Simulation summary

MnVO₄ in C2/m, monoclinic by r2SCAN+U → enthalpy of formation -2.19 eV/atom